Computed values

r2SCAN run on InGaZnO4 in the amorphous state, O atom (neighbours Ga at 1.96 Å (which has 4 O), In at 2.12 Å (5 O), Zn at 2.16 Å (4 O), In at 2.23 Å (5 O); 2.07 Å from the defect) at an O vacancy holding one H (charge -1; as H on metal; the missing O was bonded to 1 In, 2 Ga and 1 Zn; nearest metals Ga at 1.8 Å, Ga at 2.1 Å, In at 2.3 Å, Zn at 2.4 Å and In at 3.7 Å) (remark: such values missed their lab check; a learned potential made the glass; metals trap two of the electrons, and in HSE06 such forms are almost never as stable as charge +1) finished: ¹⁷O C_Q = -2.54 MHz, η (EFG) = 0.64